Q: What does GGA-PBE give for Cu?
A: The density of states within about 0.2 eV of the Fermi level is 0.307 states/eV per atom and the mean Fermi velocity is 10.78 10⁵ m/s.

Q: What does GGA-PBEsol give for hexagonal CW (space group P-6m2, #187) (+3% biaxial strain in the (0001) plane, other dimensions held)?
A: The density of states within about 0.2 eV of the Fermi level is 0.170 states/eV per atom, the mean Fermi velocity is 4.855 10⁵ m/s, the energy relative to the unstrained cell is 53.06 meV/atom and the mean in-plane stress, positive in tension is 25.15 GPa.

Q: What does LDA give for a sheet of LiGaSSe (remark: doubtful: the cell's symmetry or starting geometry may have kept it from a lower structure)?
A: The density of states within about 0.2 eV of the Fermi level is 1.316 states/eV per atom.

Q: What does GGA-PBE give for ClCuMgP (space group I-4m2, #119)?
A: The density of states within about 0.2 eV of the Fermi level is 0.458 states/eV per atom.

Q: What does GGA-PBE give for intermetallic TiAl (space group P-6m2, #187) (-3% biaxial strain in the (0001) plane)?
A: The density of states within about 0.2 eV of the Fermi level is 1.079 states/eV per atom, the mean Fermi velocity is 3.190 10⁵ m/s, the energy relative to the unstrained cell is 19.57 meV/atom and the mean in-plane stress, positive in tension is -7.005 GPa.

Q: What does GGA-PBE give for the hafnium titanium iridium silicide HfTiIr2Si4 (space group Pm, #6) (at 3 GPa)?
A: The density of states within about 0.2 eV of the Fermi level is 0.540 states/eV per atom.

Task: estimate the LDA result for the niobium molybdenum sulfide NbMoS4 (space group Cm, #8).
Answer: density of states within about 0.2 eV of the Fermi level 0.487 states/eV per atom

Task: estimate the LDA result for HfSSi (space group P4/nmm, #129) (on the lattice of HfSiSe) (remark: doubtful).
Answer: density of states within about 0.2 eV of the Fermi level 0.135 states/eV per atom

Task: estimate the GGA-PBEsol result for intermetallic AuCu2Sn (space group Amm2, #38).
Answer: density of states within about 0.2 eV of the Fermi level 0.291 states/eV per atom

Task: estimate the GGA-PBE result for the iron platinum arsenide FePtAs (space group P-62m, #189) (-3.6% biaxial strain in the (0001) plane).
Answer: density of states within about 0.2 eV of the Fermi level 1.175 states/eV per atom, spin polarisation near the Fermi level -57.52 %, largest spin moment on one atom 2.592 μB and mean in-plane stress, positive in tension -2.273 GPa

Task: estimate the GGA-PBE result for the hafnium tantalum niobium nitride Hf2TaNbN4 (space group P2/m, #10) (at 8 GPa).
Answer: density of states within about 0.2 eV of the Fermi level 0.330 states/eV per atom

Q: What does GGA-PBE give for intermetallic NbCu (space group P-6m2, #187)?
A: The density of states within about 0.2 eV of the Fermi level is 0.775 states/eV per atom and the mean Fermi velocity is 5.113 10⁵ m/s.